gaseous MoCp2Me, name: bis(cyclopentadienyl)(methyl)molybdenum by ωB97M-V//ωB97X-D3(BJ) → change in the anion's energy on relaxing from the neutral's geometry -0.13 eV
gaseous Re(OH)4, name: tetrahydroxorhenium by ωB97M-V//ωB97X-D3(BJ) (remark: a ground state's spin is unsure) → change in the anion's energy on relaxing from the neutral's geometry -0.47 eV
gaseous NiMe2, name: dimethylnickel by ωB97M-V//ωB97X-D3(BJ) (remark: a ground state's spin is unsure) → change in the anion's energy on relaxing from the neutral's geometry -0.38 eV
gaseous Mo(PH3), name: (phosphine)molybdenum by ωB97M-V//ωB97X-D3(BJ) (remark: a species has a lower, rearranged form; the ion is at best metastable) → change in the anion's energy on relaxing from the neutral's geometry 0.01 eV